DFT results

Be3Mn (P4/mmm, No. 123), (212) face; r2SCAN; specific surface energy 2.69 J/m²
La4GeP2 (Cmcm); r2SCAN+rVV10; formation enthalpy -1.34 eV atom⁻¹
BC4CuN4 (P-43m, No. 215), (211) face; r2SCAN; specific surface energy 0.39 J/m²
Rh6Si4Sr (P-6m2, No. 187); r2SCAN; calculated density 8.39 g/cm³; decomposition energy ΔEd (compound minus competing phases) -4 meV per atom; cohesion energy 5.74 eV atom⁻¹; density of states at the Fermi energy 0.31 per eV per atom
Ti3V (Cmcm); r2SCAN; max. atomic moment 2.16 μ_B; Js 0.00 T; magnitude of the spin polarization at the Fermi level 0.00 %
ordered CdSe0.75S0.25 (Pmn21, No. 31); AMSET without the carriers' screening of phonons (r2SCAN's bands fitted to HSE06's, with spin-orbit coupling); polar optical phonon (POP) fraction of intrinsic electron scattering at 900 K 95 %; ratio of the maximum n-type power factor along the best axis to the worst-axis power factor at the same carrier concentration (AMSET, 900 K) 1.1; n-type PF_max at 900 K (AMSET, best axis) 4.5 μW/(cm K²); AMSET n-type conductivity at 900 K for n = 10¹⁹ cm⁻³ 104 S/cm; μn from AMSET at 900 K and 10¹⁹ electrons/cm³ 65 cm2/V·s
Fe4GaMn (P-1, No. 2), (01-2) face; r2SCAN; work function φ 3.96 eV
N6Si2Sr5 (C2/c, No. 15), (11-2) face; r2SCAN; specific surface energy 0.91 J/m²
Ni4Ta2O9 (P-3c1); r2SCAN+U; shear modulus 77 GPa; Young's modulus E 204 GPa
cubic Bi2O7Sn2, (111) face; r2SCAN (remark: may be polar); specific surface energy 1.31 J/m²
MoO3Y (Pnma, No. 62); HSE06+D3; calculated bandgap energy 2.57 eV
Cl5Sb (P63/mmc, No. 194); HSE06; electron Fermi-surface complexity factor calculated with the HSE06 hybrid functional 1; smallest principal electron effective mass (HSE06) 0.44 m_e; HSE06 electron effective mass along the heaviest direction 0.50 m_e; minimum same-k energy spacing from the lowest conduction band to the next near the conduction band minimum in HSE06 0.11 eV; assured HSE06 conduction-band complexity factor 1; assured electron DOS mass mde calculated with the HSE06 hybrid functional 0.47 m_e